DFT results

Compound	Symmetry	expt.	Theory	Result
La2Ni7	R-3m	La2Ni7 (Ce2Ni7 type, P63/mmc): density 8.345 g/cm³ (single crystal, 293 K, X-ray density, single-crystal X-ray diffraction)	r2SCAN	crystal density 8.66 g cm⁻³; ΔE vs. competing phases -1 meV/atom; E_coh 4.75 eV per atom; N(E_F) 0.66 per eV per atom
Zr3Ru4In	Im-3m	-	r2SCAN	crystal density 9.72 g cm⁻³; ΔE vs. competing phases -45 meV/atom; E_coh 6.21 eV per atom; N(E_F) 0.30 per eV per atom
CoGe2	Cmce	CoGe2 (face-centered orthorhombic): density 7.5 g/cm³	r2SCAN	crystal density 8.00 g cm⁻³; ΔE vs. competing phases 60 meV/atom; E_coh 4.17 eV per atom; N(E_F) 0.33 per eV per atom
FeCo₈	I4/mmm, no. 139	-	r2SCAN+rVV10	crystal density 8.86 g cm⁻³; ΔE vs. competing phases 1 meV/atom; E_coh 5.03 eV per atom; N(E_F) 0.82 per eV per atom
half-Heusler magnesium silver antimonide	-	-	r2SCAN	crystal density 6.11 g cm⁻³; ΔE vs. competing phases 20 meV/atom; E_coh 2.64 eV per atom; N(E_F) 0.12 per eV per atom
La₃SnN₂	P6₃/mmc, no. 194	-	r2SCAN	crystal density 6.74 g cm⁻³; ΔE vs. competing phases 67 meV/atom; E_coh 5.36 eV per atom; N(E_F) 0.25 per eV per atom
BaAg₅	P6/mmm, no. 191	-	r2SCAN	crystal density 8.26 g cm⁻³; ΔE vs. competing phases -10 meV/atom; E_coh 2.89 eV per atom; N(E_F) 0.56 per eV per atom
Ba₂MnI₆	P2₁/c, no. 14	-	r2SCAN+U+rVV10	crystal density 5.04 g cm⁻³; ΔE vs. competing phases 3 meV/atom
Ca₃LaPd₄	P4/mmm, no. 123	-	r2SCAN	crystal density 6.34 g cm⁻³; ΔE vs. competing phases 27 meV/atom; E_coh 4.02 eV per atom; N(E_F) 0.31 per eV per atom
Ba₆Ga₂O₈(O₂)	I4/m, no. 87	-	r2SCAN	crystal density 5.80 g cm⁻³; ΔE vs. competing phases 28 meV/atom; E_coh 5.12 eV per atom
Mg₈Cd₁₆Zn₇CrSe₃₂	C2, no. 5	-	r2SCAN+rVV10	crystal density 4.97 g cm⁻³; ΔE vs. competing phases 26 meV/atom; E_coh 3.06 eV per atom
BaAs₂P	C2/m, no. 12	-	r2SCAN	crystal density 4.86 g cm⁻³; ΔE vs. competing phases 25 meV/atom; N(E_F) 0.02 per eV per atom
TaMoO4	Cmmm	-	r2SCAN+U	crystal density 7.87 g cm⁻³; ΔE vs. competing phases 30 meV/atom
TaRh	Pmma, no. 51	-	r2SCAN	crystal density 14.99 g cm⁻³; ΔE vs. competing phases 54 meV/atom; E_coh 7.17 eV per atom; N(E_F) 0.79 per eV per atom
La₈NiZn₇C₈	Cm, no. 8	-	r2SCAN	crystal density 5.97 g cm⁻³; ΔE vs. competing phases 43 meV/atom; E_coh 4.79 eV per atom; N(E_F) 0.78 per eV per atom
PrGaO3	Pnma	density 7.399 g/cm³ (perovskite, from unit-cell volume)	HSE06	crystal density 7.35 g cm⁻³; ΔE vs. competing phases 14 meV/atom
PdIn15As16	I-42m	-	r2SCAN+rVV10	crystal density 5.67 g cm⁻³; ΔE vs. competing phases 64 meV/atom; E_coh 3.21 eV per atom; N(E_F) 0.16 per eV per atom
La₂MgCrO₆	P1̄, no. 2	-	r2SCAN	crystal density 6.37 g cm⁻³; ΔE vs. competing phases -9 meV/atom; E_coh 6.20 eV per atom
Ba₂Pd₃In₅	Ibam, no. 72	-	r2SCAN	crystal density 7.45 g cm⁻³; ΔE vs. competing phases 32 meV/atom; E_coh 3.47 eV per atom; N(E_F) 0.56 per eV per atom
Sr₂₄V₁₅O₆₀(AsO₄)	R3m, no. 160	-	r2SCAN	crystal density 4.51 g cm⁻³; ΔE vs. competing phases 0 meV/atom; E_coh 5.95 eV per atom
Pd₂Bi₃Te	P3̄m1, no. 164	-	r2SCAN+rVV10	crystal density 10.29 g cm⁻³; ΔE vs. competing phases 60 meV/atom; E_coh 3.40 eV per atom; N(E_F) 0.41 per eV per atom
Cu₁₅Mg₈CrO₃₂	C2/m, no. 12	-	r2SCAN+U	crystal density 4.63 g cm⁻³; ΔE vs. competing phases 132 meV/atom
Sc₆IrTe₂	P6̄2m, no. 189	-	r2SCAN	crystal density 5.98 g cm⁻³; ΔE vs. competing phases 8 meV/atom; E_coh 4.89 eV per atom; N(E_F) 0.93 per eV per atom
Zr₃AlN	Cmcm, no. 63	-	PBEsol	crystal density 6.12 g cm⁻³; ΔE vs. competing phases -35 meV/atom; N(E_F) 0.63 per eV per atom